Computed values

## tetragonal ytterbium nickel arsenide (YbNi2As2) (P4/nmm), (201) facet, nonmagnetic calculation
DFT (r2SCAN) results
workfunction: 3.99 eV

## tetragonal intermetallic TaZn2Ga (P4/mmm), (221) facet
DFT (r2SCAN) results
surface energy γ: 1.82 J m⁻²

## monoclinic ZnGaGeN3 (Cc)
derived from HSE06, and from the study of doping limits (r2SCAN, against HSE06's band edges) results
energy span from the hole-doping limit to the electron-doping limit: 0.86 eV

## orthorhombic scandium hafnium oxide (Sc2HfO5) (Cmcm)
DFT (r2SCAN) results
volume: 13.4 Å3/atom

## Co3Ir (P2/c)
DFT (r2SCAN) results
shear modulus μ: 98 GPa
Young modulus: 259 GPa

## hexagonal magnesium scandium nitride (Mg3ScN3) (P6_3/mmc)
DFT (r2SCAN) results
density: 3.14 g/cm3
energy relative to competing phases: 95 meV/atom
E_coh per atom: 4.55 eV/atom

## rhombohedral intermetallic W7Mo (R-3m), (01-12) facet
DFT (r2SCAN) results
workfunction: 4.84 eV

## tetragonal Mo5SiAs2 (I4/mcm), (321) facet
DFT (r2SCAN) results
workfunction: 4.56 eV

## orthorhombic lithium calcium titanium oxide (Li2CaTiO4) (Pnma)
DFT (r2SCAN) results
computed VBM–CBM gap: 5.22 eV

## monoclinic Al2Si2O7 (P2_1/c)
DFT (r2SCAN) results
density: 3.58 g/cm3
energy relative to competing phases: 53 meV/atom
E_coh per atom: 6.41 eV/atom
experimental value: Al2Si2O7 (metakaolinite): density = 2.6 g/cm³ (298 K)

## chalcopyrite InGaAs2, (110) facet
r2SCAN+rVV10 results
surface energy γ: 0.76 J m⁻²

## tetragonal Zn15PbSn8Si8P32 (P-4)
r2SCANh results
density: 4.14 g/cm3